Computed values

scandium aluminum nitride (ScAlN₂) (P4/mmm), (110) in-plane biaxial strain of +0.8%; MACE-MPA-0 (machine-learned potential); V/N 10.3 Å³/atom
Au₄NCl (I4̄m2), pressurized to 4 GPa; r2SCAN meta-GGA; V/N 17.9 Å³/atom
sodium cobalt fluoride (NaCoF₄) (Cmmm), (001) in-plane biaxial strain of -0.5%; DFT (PBEsol); V/N 12.7 Å³/atom
ZnCd₂F₂Br₄ (P4/mmm); DFT (PBEsol); V/N 27.0 Å³/atom
Ge₃Si₁₃ (Cm), uniaxial strain ε = +1% along [100]; Tersoff (force field); V/N 20.6 Å³/atom
ZnGeSi₂O₇ (C2); rigid-ion Morse (force field); V/N 10.4 Å³/atom
TiWPtCu intermetallic (P4mm); RPBE; V/N 15.3 Å³/atom
Ni₃Al₅ intermetallic (P4/mmm), (001) in-plane biaxial strain of +1%; EAM (force field) (remark: doubtful: it relaxed to a cell whose proportions differ from the given one's by over 8%); V/N 12.5 Å³/atom
zirconium vanadium silicide (ZrVSi₂) (P2₁/m); WC; V/N 15.3 Å³/atom
Ti5SiN8 (R-3m), at 10 GPa; DFT (PBEsol); V/N 9.9 Å³/atom
SiGe (Imm2), (001) in-plane biaxial strain of -2%; SevenNet-0 (machine-learned potential); V/N 21.6 Å³/atom
manganese iron nickel phosphide (MnFeNi₂P₂) (Pmn2₁), uniaxial strain ε = -1% along [100]; PET-OMat-S (machine-learned potential); V/N 11.1 Å³/atom